DFT results

crystal  system  method  remark  Ga 1s binding energy shift in the initial-state approximation, relative to the Ga mean in the pristine film [eV]  defect-induced initial-state shift in the Ga 1s binding energy of the same atom [eV]
low-density a-InGaZnO4 model with ρ = 5.24 g·cm⁻³  Ga atom (neighbours O at 1.82, 1.84 and 1.86 Å; H at 1.60 Å; nearest metal Ga at 3.09 Å; 1.6 Å from the defect) at an O vacancy holding one H (charge +1; as H on metal; the missing O was bonded to 2 In and 1 Ga; nearest metals Ga at 1.8 Å, In at 2.3 Å, In at 2.4 Å, Ga at 3.3 Å and In at 3.4 Å)  r²SCAN  not checked against measurements; a learned potential made the glass; without the cell's charged background, about 0.2 eV higher per unit of positive charge; with the core hole its sign may differ  0.12  0.31